1. 1T-niobium diselenide, uniaxial strain ε = -2.4% along [11̄00]: optB88-vdW calculated energy band gap 0.00 eV [expt.: unstrained NbSe2 (trigonal prismatic polymorph): band gap = 0 eV (a metal, no gap)]
2. Li2Ta2Se3S (space group P3m1): CAM-B3LYP calculated energy band gap 3.26 eV
3. Zr5In2Pb (space group I4/mmm): vdW-DF-cx calculated energy band gap 0.00 eV
4. Sc₂Hg₃Sb₄ (space group P4̄3m), uniaxial strain ε = +3.6% along [110]: revTPSS calculated energy band gap 0.33 eV